First-principles data

With rev-vdW-DF2, we obtain for F in place of one Rh atom 0.7 Å below the stepped Rh(211) surface (F relaxes off the site) (remark: metastable, as the impurity lies lower away from the site) a height h of F above the top atoms of the bare surface of 0.15 Å, a F displacement from the ideal lattice site of 1.91 Å, a shortest F–Rh distance of 2.14 Å, a QTAIM charge of F of -0.62 e and a Δr_max (host atoms) of 0.10 Å. Calculations on interstitial fluorine just below the copper (111) surface (2.0 F atoms/nm², lowest-energy site 2.15–4.3 Å below the surface) with rev-vdW-DF2 yield a height h of F above the top atoms of the bare surface of -3.24 Å, a shortest F–Cu distance of 1.93 Å and a QTAIM charge of F of -0.73 e. With rev-vdW-DF2, we obtain for a stepped Mo(321) slab with one F-for-Mo substitution in its topmost atomic plane (structural relaxation displaces fluorine from the site) (remark: metastable, as the impurity lies lower away from the site) a height h of F above the top atoms of the bare surface of 1.04 Å, a F displacement from the ideal lattice site of 1.94 Å, a shortest F–Mo distance of 2.09 Å, a QTAIM charge of F of -0.72 e and a Δr_max (host atoms) of 0.12 Å. Calculations on F in place of one Si atom in the top plane of the Si/Ti-terminated C54-TiSi2(131) surface (axes a < b < c, F relaxes off the site) with rev-vdW-DF2 yield a height h of F above the top atoms of the bare surface of 1.02 Å, a F displacement from the ideal lattice site of 1.95 Å, a shortest F–Ti distance of 2.01 Å, a QTAIM charge of F of -0.74 e and a Δr_max (host atoms) of 0.17 Å. Calculations on subsurface interstitial F under the W(110) surface (1.8 F atoms/nm², most stable site up to 2.15 Å deep) with rev-vdW-DF2 yield a height h of F above the top atoms of the bare surface of -0.59 Å, a shortest F–W distance of 2.11 Å and a QTAIM charge of F of -0.83 e. Calculations on F in place of one Pd atom 2.3 Å below the Pd(111) surface with rev-vdW-DF2 yield a height h of F above the top atoms of the bare surface of -2.47 Å, a F displacement from the ideal lattice site of 0.21 Å, a shortest F–Pd distance of 2.59 Å, a QTAIM charge of F of -0.65 e and a Δr_max (host atoms) of 0.09 Å. With rev-vdW-DF2, we obtain for F in place of one Si atom in the top plane of the Si-terminated hexagonal MoSi2(10-11) surface (F relaxes off the site) (remark: metastable, as the impurity lies lower away from the site) a height h of F above the top atoms of the bare surface of 0.51 Å, a F displacement from the ideal lattice site of 1.57 Å, a shortest F–Mo distance of 1.96 Å, a QTAIM charge of F of -0.67 e and a Δr_max (host atoms) of 0.14 Å. Calculations on F substituting for one Co atom at a depth of 3.8 Å in Co/Si-terminated CoSi2(110) (structural relaxation displaces fluorine from the site) with rev-vdW-DF2 yield a height h of F above the top atoms of the bare surface of -2.65 Å, a F displacement from the ideal lattice site of 1.15 Å, a shortest F–Si distance of 1.86 Å, a QTAIM charge of F of -0.98 e and a Δr_max (host atoms) of 0.42 Å. With rev-vdW-DF2, we obtain for substitutional F at the Mo site 1.5 Å below the Si-terminated Mo3Si(110) surface (structural relaxation displaces fluorine from the site) (remark: metastable, as the impurity lies lower away from the site) a height h of F above the top atoms of the bare surface of 0.06 Å, a F displacement from the ideal lattice site of 1.93 Å, a shortest F–Mo distance of 2.12 Å, a shortest F–Si distance of 2.44 Å, a QTAIM charge of F of -0.75 e and a Δr_max (host atoms) of 0.20 Å.